Simulation summary

InScO3 (indium scandium oxide) [C2/m], (100)-oriented surface, 23.0 Å film
functional: LDA
remark: doubtful: it includes the strain energy of another functional's geometry
E_surf: 1.22 J/m2

NaLaZr2O6 [Imm2], neutral La vacancy, 40-atom cell
functional: PBEsol
total magnetization of the cell: 3 Bohr magnetons
largest on-site spin moment: 0.223 Bohr magnetons

BaNiS2 (barium nickel sulfide) [P4/nmm], (100)-oriented surface, 8.7 Å film
functional: PBEsol
E_surf: 0.72 J/m2

ZnCuAl4O8 (zinc copper aluminum oxide) [F-43m]
functional: optB86b-vdW
remark: doubtful
density of electronic states g(E) within roughly 0.4 eV on either side of the Fermi level: 0.240 states/eV per atom
degree of spin polarisation around E_F: -76.94 %

CoI2 [P-3m1], sheet, 1 layer
functional: LDA
density of electronic states g(E) within roughly 0.2 eV on either side of the Fermi level: 1.724 states/eV per atom
degree of spin polarisation around E_F: 12.78 %
largest on-site spin moment: 1.239 Bohr magnetons

ordered Si0.5Ge0.5 [P3m1]
functional: PBEsol
calculated largest gap near E_F: 0.270 eV
calculated energy of the lowest unoccupied state relative to the highest occupied state: 0.270 eV
measured: Si0.5Ge0.5 (alloy, amorphous): optical gap = 1.45 eV (film, hydrogenated a-Si,Ge:H, about 50 at.% Ge, glow discharge, Tauc plot)

ordered W0.75Mo0.25S2 [Pmm2], neutral Mo-on-S antisite defect (site 2 of 4), 24-atom cell
functional: PBEsol
total magnetization of the cell: 2 Bohr magnetons
largest on-site spin moment: 1.593 Bohr magnetons

ordered Ba0.75Sr0.25Si2 [R32], neutral H interstitial defect, 24-atom cell, from the pure elements
functional: rSCAN
remark: doubtful: it includes the strain energy of another functional's geometry
defect formation energy: 0.22 eV

Na2Se3 (sodium selenide) [Cmc21], (110)-oriented surface, 5.8 Å film
functional: PBEsol
calculated minimum vertical band gap: 1.353 eV

Pt3SSe5, P substituting for S in a sheet, 1 in 4
functional: HSEsol
remark: doubtful
IP: 6.09 eV

Te8Se(100) surface [C2], 14.8 Å film
functional: PBEsol
calculated VBM–CBM gap: 0.51 eV

Ni3Sn [P63/mmc]
functional: PBEsol
remark: doubtful
density of electronic states g(E) within roughly 0.2 eV on either side of the Fermi level: 0.579 states/eV per atom